Computed values

Calculations on LaNiIrAl5 (Imm2) with DFT (r2SCAN) yield a La 5d electron count per atom (filled states) of 2.1, an E_F-referenced center of mass of the occupied La 5d partial DOS of -2.35 eV, a La 4f electron count per atom (filled states) of 0.2, an E_F-referenced center of mass of the occupied La 4f partial DOS of -1.51 eV, a Ni 3d electron count per atom (filled states) of 8.9 and an E_F-referenced center of mass of the occupied Ni 3d partial DOS of -2.33 eV. With DFT (r2SCAN), we obtain for Hf3Mn2Pt (P4/mmm) a density of states at the Fermi energy including spin-orbit interaction of 0.38 per eV per atom and a spin-orbit-corrected cohesive energy E_coh of 5.35 eV per atom.